We ran rev-vdW-DF2 on RuH(PF3)2 adsorbate on Ru/Si-terminated RuSi(110) in the CsCl structure and found that its net Bader charge on the adsorbate is -0.56 e, its work function change on adsorption (one adsorbate per 0.97 nm²) is 0.31 eV and its highest harmonic wavenumber of the adsorbate is 1263 cm-1.
When WCl5 adsorbed on α-quartz SiO2(0001) with 9.7 geminal silanols per nm² (coverage 0.70 per nm², intact) is calculated with r2SCAN+rVV10, the net Bader charge on the adsorbate is -0.05 e, the vacuum level shift on adsorption is 0.26 eV and the magnitude of the adsorbate's Hirshfeld spin moment is 0.97 μB.
We ran rev-vdW-DF2 on Cp adsorbed on Mo(321) and found that its net Bader charge on the adsorbate is -0.52 e, its work function change on adsorption (one adsorbate per 1.11 nm²) is -0.46 eV and its highest harmonic wavenumber of the adsorbate is 3140 cm-1.
When SiH2 adsorbed on hydroxylated monoclinic ZrO2(-111), with 4.5 bridging OH per nm² (coverage 0.75 per nm², intact) is calculated with r2SCAN+rVV10 (remark: a bond of the surface opens), the net Bader charge on the adsorbate is 0.28 e and the vacuum level shift on adsorption is 0.24 eV.